[transition-state theory on rev-vdW-DF2//r²SCAN+rVV10] a-SiO2 (4.1 OH/nm²), iodoethane adsorbed, 1.45 nm² cell, gas at 10 Pa (remark: not checked against measurements; one patch of a glass that a learned potential made; the slab has a lower form): log10 of the equilibrium fractional coverage by the intact molecule, ignoring reactions (250 °C) = -6.1
[transition-state theory on optB88-vdW//r²SCAN+rVV10] clean Ru(0001), isopropoxodimethylaluminium adsorbed on a full inhibitor layer of acetylacetone (enol) (bound by Hacac → C5H7O2* + ½ H2; 2.5 per nm²), less one molecule per cell,, 1.57 nm² cell, gas at 10 Pa (remark: not checked against measurements; with estimated vibrations): log10 of the equilibrium fractional coverage by the intact molecule, ignoring reactions (250 °C) = -0.1